{"formula": "orthorhombic barium indate", "case": "free carriers (electrons)", "xc": "HSE06 with spin–orbit coupling", "Seebeck coefficient at 900 K (doping 1e+18 per cm³) [μV/K]": -477, "Seebeck coefficient at 900 K (doping 1e+19 per cm³) [μV/K]": -282, "Seebeck coefficient at 900 K (doping 1e+20 per cm³) [μV/K]": -114}